At the r²SCAN+rVV10 level, one Cu atom on free-standing monolayer 1H-MoS2 with two S vacancies, one in each face and as close as they can be, at 2% biaxial tension (where it lands) (remark: this method missed its lab check) shows an out-of-plane distance from the centre plane of the sheet of 1.88 Å.
At the r²SCAN+rVV10 level, one Y atom on free-standing graphene with a divacancy (where it lands) (remark: this method missed its lab check) shows an out-of-plane distance from the centre plane of the sheet of 1.40 Å.
According to r²SCAN+rVV10, one Mo atom on free-standing monolayer h-BN with a single B vacancy (where it lands) (remark: this method missed its lab check) has an out-of-plane distance from the centre plane of the sheet of 1.34 Å.
According to r²SCAN+rVV10, one Ar atom on free-standing graphene with a six-atom hole (one ring) (at the transition state for permeation) has an out-of-plane distance from the sheet's midplane of 0.00 Å, an in-plane offset d∥ relative to the defect center of 0.01 Å, an Ar Bader charge of 0.00 e, a d_min(guest Ar–sheet C) of 2.94 Å, a guest-induced pore widening (mean lateral shift of the nearest atoms away from the guest) of 0.02 Å and a maximum displacement d_max of any atom in the sheet of 0.02 Å.
According to r²SCAN+rVV10, Ag single atom + V_S(top) + V_S(bottom), same column, in free-standing 1H-MoS2 monolayer (at its adsorption site) (remark: this method missed its lab check) has an out-of-plane distance from the centre plane of the sheet of 2.23 Å.
According to r²SCAN+rVV10, single Sn atom on defective monolayer h-BN (free-standing, 4-atom vacancy: one B and its three first neighbours) (at the saddle point for penetration through the sheet) has an out-of-plane distance from the centre plane of the sheet of 0.18 Å, a Bader charge on the Sn atom of 0.12 e, a m_Hirshfeld(Sn) of 0.00 μ_B, a N↑ − N↓ of 0 μ_B, a shortest Sn-B distance of 2.25 Å and an energy penalty for distorting the sheet of 5.72 eV.
At the r²SCAN+rVV10 level, single Ni adatom on a free-standing pristine 1T-HfS2 monolayer (at the saddle point for penetration through the sheet) shows an out-of-plane distance from the centre plane of the sheet of 0.34 Å, a Bader charge on the Ni atom of 0.02 e, a m_Hirshfeld(Ni) of 0.00 μ_B, a N↑ − N↓ of 0 μ_B, a shortest Ni-S distance of 2.11 Å and a shortest Ni-Hf distance of 2.38 Å.
According to r²SCAN+rVV10, Sn single atom + V_S(top) + V_S(bottom), same column, in free-standing 1H-MoS2 monolayer (at the saddle point for penetration through the sheet) (remark: the top is a crossing of two electronic states) has an out-of-plane distance from the centre plane of the sheet of 0.74 Å, a Bader charge on the Sn atom of 0.17 e, a shortest Sn-Mo distance of 2.54 Å and an energy penalty for distorting the sheet of 4.83 eV.
According to r²SCAN+rVV10, one Fe atom on free-standing graphene with a 21.8° tilt boundary of pentagons and heptagons (where it lands) (remark: this method missed its lab check) has an out-of-plane distance from the centre plane of the sheet of 1.40 Å.
According to r²SCAN+rVV10, one In atom on a suspended graphene membrane with two adjacent carbon atoms missing (at the saddle point for penetration through the sheet) has an out-of-plane distance from the centre plane of the sheet of 1.51 Å, a Bader charge on the In atom of 0.78 e, a m_Hirshfeld(In) of 0.27 μ_B, a N↑ − N↓ of 1 μ_B, a shortest In-C distance of 2.34 Å and an energy penalty for distorting the sheet of 1.89 eV.
At the r²SCAN+rVV10 level, one Ti atom on free-standing pristine monolayer h-BN, at 2% biaxial tension (at its adsorption site) (remark: this method missed its lab check) shows an out-of-plane distance from the centre plane of the sheet of 2.00 Å.
At the r²SCAN+rVV10 level, one Ga atom on free-standing pristine monolayer 1T-SnS2 (where it lands) (remark: this method missed its lab check) shows an out-of-plane distance from the centre plane of the sheet of 3.25 Å.
According to rev-vdW-DF2, one In atom on free-standing monolayer 1H-TaS2 with one Ta vacancy (where it lands) (remark: the same calculation in r2SCAN+rVV10 missed its lab check) has an out-of-plane distance from the centre plane of the sheet of 3.20 Å.
At the r²SCAN+rVV10 level, isolated Ni atom on a suspended pristine 1H-MoSe2 monolayer (at the saddle point for penetration through the sheet) shows an out-of-plane distance from the centre plane of the sheet of 0.00 Å, a Bader charge on the Ni atom of 0.06 e, a m_Hirshfeld(Ni) of 0.00 μ_B, a N↑ − N↓ of 0 μ_B, a shortest Ni-Mo distance of 2.25 Å and a shortest Ni-Se distance of 2.52 Å.
According to r²SCAN+rVV10, one Pt adatom on unsupported graphene with a divacancy whose 4 edge carbons are replaced in alternation by N and O (at the global minimum of the potential energy surface) has an out-of-plane distance from the centre plane of the sheet of 0.00 Å, a Bader charge on the Pt atom of 0.92 e, a m_Hirshfeld(Pt) of 0.00 μ_B, a N↑ − N↓ of 0 μ_B, a shortest Pt-N distance of 1.95 Å and a shortest Pt-O distance of 1.97 Å.
According to r²SCAN+rVV10, one Pb atom on free-standing graphene with a 21.8° tilt boundary of pentagons and heptagons (at the transition state for passing through) has an out-of-plane distance from the centre plane of the sheet of 0.79 Å, a Bader charge on the Pb atom of 1.29 e, a m_Hirshfeld(Pb) of 0.00 μ_B, a N↑ − N↓ of 0 μ_B, a shortest Pb-C distance of 2.08 Å and an energy penalty for distorting the sheet of 12.19 eV.